Formula  Symmetry  Method  Result
Pb2PF9  #150  hybrid DFT (HSE06)  computed E_gap 6.83 eV
MgS2  #58  DFT (r2SCAN)  computed direct band gap 2.32 eV